{"formula": "InGa3N2As2(11-20) slab", "sg": "#160", "case": "3.6 Å thin film", "xc": "DFT (r2SCAN)", "surface energy γ [J m-2]": 0.05}